DFT results

Calculations on Gd3CI3 [P21/m] with r2SCAN+rVV10 yield a nearest neighbours (Gd–C) of 2.40 Å and a nearest neighbours (Gd–I) of 3.09 Å.
With r²SCAN, we obtain for B₂CuRh₃ [Ibam] a nearest neighbours (Cu–B) of 2.13 Å and a nearest neighbours (Rh–B) of 2.14 Å.